Computed values

SrSnSb (Cmcm) was studied in r2SCAN+rVV10, where its CIELAB lightness equals 68, its CIELAB a* equals -3, its colour coordinate b* equals -9 and its CIELAB chroma C* equals 10. Within DFT-r2SCAN, orthorhombic Ni2La2Ge (Immm, no. 71) is found to have a CIELAB lightness of 78, a CIELAB a* of -1, a colour coordinate b* of -1 and a CIELAB chroma C* of 1.